[GGA-PBE] ordered Ti0.5Zr0.5N (P-6m2, hexagonal): density ρ = 6.380 g cm⁻³, mean NN distance = 2.198 Å, a-axis lattice constant = 3.076 Å, unit-cell parameter c = 5.308 Å, Ti-site bond length averaged over the 6 nearest neighbours = 2.178 Å
[HSE06@PBE] ordered HfS1.5Se0.5 (P3m1, trigonal): calculated E_gap = 1.27 eV
[r²SCAN] ZrGa2-type Al2Ti, (001) biaxial strain, ε∥ = -3.6%, ε⊥ = 0: density of states N(E) averaged over approximately EF ± 0.2 eV = 0.358 states/eV per atom, E_strain = 39.61 meV/atom, average in-plane normal stress (+ tensile, − compressive) = -12.18 GPa
[PBE+D3] Na5AgF6 (P2/m), +2.4% uniaxial strain along [100]: electron effective mass = 0.70 m_e
[GGA-PBE] AgBP2S6, sheet, +0.75% biaxial strain in its plane: frequency of the lowest Γ-point optical mode (negative values denote imaginary frequencies) = 36.66 1/cm
[r²SCAN] Cd2CoBiO6 (Cmc21): net magnetic moment μ = 0.40 μB/atom
[r²SCAN] MoO5W (Amm2, orthorhombic), ε_biax = +3.6% in the (001) plane: a-axis lattice constant = 3.926 Å, b = 3.871 Å, unit-cell parameter c = 12.78 Å, density ρ = 6.149 g cm⁻³, mean NN distance = 1.929 Å, shortest center-to-vertex distance in the O coordination polyhedron = 1.830 Å
[PET-OMat-S (machine-learned potential)] MgSSnTe (P4/mmm, tetragonal), under 4 GPa pressure: volume per atom = 24.5 A^3/atom
[MACE-MPA-0 (machine-learned potential)] wurtzite InAs (P63mc): E_form = -0.26 eV atom⁻¹; vs lab value: InAs (F-43m): formation enthalpy = -58.6 kJ/mol (298 K)
[GGA-PBE] CaO4Zn3 (R3m, rhombohedral), uniaxial strain ∥ [11-20]: -3.6%: electron effective mass = 0.26 m_e
[MACE-MPA-0+D3(BJ) (machine-learned potential)] BiSb3Se6 (Cm, monoclinic): Voigt–Reuss–Hill shear modulus = 16.29 GPa, Young's modulus (Voigt–Reuss–Hill average) = 42.47 GPa
[GGA-PBE] Ba2HfMnO6 (P4/mmm, tetragonal) (remark: not the ground state): net magnetic moment μ = 0.30 μB/atom